HfNb2Te6 [C2/m] / r2SCAN+D3(BJ) / mean spacing of the layers: 6.682 Å
TaNb2Si2Ge4 [P1] / GGA-PBEsol / density of states within about 0.4 eV of the Fermi level: 0.329 states/eV per atom / shear modulus (Hill average): 127.5 GPa / Young's modulus (Hill average): 306.2 GPa / highest zone-centre vibration of the computed cell: 355.3 cm⁻¹ / energy of mixing from TaNb2Ge6 and TaNb2Si6 in the C222 structure: 16.15 meV/atom / Poisson's ratio (Hill average): 0.201
A15 Ta3Au [Pm-3n], Nb substituting for Au, 1 in 8 / GGA-PBEsol / density of states within about 0.4 eV of the Fermi level: 1.010 states/eV per atom
fluorite NpO2(1 1 0) surface, 9.4 Å thick film / HISS (remark: doubtful: it includes the strain energy of another functional's geometry) / surface energy: 1.48 J/m2
SnGeSeTe(0 1 0) surface [Cc], 12.6 Å thick film / HISS / calculated band gap: 0.96 eV
Y4C2Te, thin (11-20)-oriented layer, thickness: approx. 7 Å, indexing: ordered cell, substitution: S for outermost Te / HSE12s+SOC / calculated band gap: 0.00 eV
Ag3CuF8 [R-3m], Au replacing Cu, substituted fraction x = 1/4 / r²SCAN (remark: doubtful) / substitution energy: 2.81 eV
W4Se5Te3 [P3m1] / r2SCAN+D3(BJ) / lattice constant a: 3.384 Å / lattice constant c: 26.95 Å
Au2GaSb [I-42d], (110) surface, 11.2 Å film / rMS-RPBEl / calculated band gap: 0.00 eV
Cu2MnGaSe4 [I-42m], Ge substituting for Ga, 1 in 4 / r²SCAN (remark: doubtful: it includes the strain energy of another functional's geometry) / substitution energy: 0.86 eV
ZnCd3STe3 [R3m] / r²SCAN / formation energy: -0.59 eV/atom
SnHfNb2S8 [P2/m], neutral S monovacancy (next to 1 Hf and 2 Nb), vs. pure elements, 24 atoms/cell / r2SCAN+rVV10 (remark: doubtful: it includes the strain energy of another functional's geometry) / formation energy: 2.90 eV
Ni2AuGa [P4/mmm], neutral Au monovacancy, periodic cell with 32 atoms / WC / density of states within about 0.4 eV of the Fermi level: 0.811 states/eV per atom
Pt2GeBi [Pbcm], (010) surface, 10.9 Å film / HSE (remark: doubtful: it includes the strain energy of another functional's geometry) / surface energy: 0.74 J/m2
Sc2AgZn [P4/mmm], Ti replacing Sc, substituted fraction x = 1/16 / HSE / density of states within about 0.4 eV of the Fermi level: 0.531 states/eV per atom / spin polarisation near the Fermi level: 1.46 % / net spin moment of the cell: 2.455 μB / largest spin moment on one atom: 1.573 μB
YZnRhGe2(1 0 0) surface [I-4m2], 6.0 Å thick film / AM05 / work function: 3.90 eV
Nb3WVC5 [R3m], neutral C monovacancy (site 5 of 5), vs. pure elements, 40 atoms/cell / GGA-PBEsol (remark: doubtful) / formation energy: -0.49 eV
HgSbTeI [Cm], (010) surface, 4.2 Å film / revTPSS / ionization potential: 5.17 eV
In2MnTeO8(1 0 0) surface [Cmmm], 9.9 Å thick film / r²SCAN / mean distance to the nearest neighbour: 1.928 Å / distance between the film's outermost nuclei: 9.673 Å / shortest distance between two atoms: 1.754 Å
ScPtGe [Pnma] / HSE / density of states within about 0.4 eV of the Fermi level: 0.290 states/eV per atom
TlAlPo2(1 0 0) surface [I4/mcm], 8.6 Å thick film / sX-LDA / ionization potential: 5.51 eV
MnFeNi14 [P4/mmm] / r²SCAN / density of states within about 0.4 eV of the Fermi level: 0.933 states/eV per atom / spin polarisation near the Fermi level: -68.23 % / largest spin moment on one atom: 3.596 μB
RaCd2As2 [P-3m1], Si replacing As, doped with 16.7% silicon / HSE (remark: doubtful) / net spin moment of the cell: 0.250 μB / largest spin moment on one atom: 0.038 μB
BaAuGe(11-20) surface [P-6m2], 11.1 Å thick film / BEEF-vdW / density of states within about 0.2 eV of the Fermi level: 0.824 states/eV per atom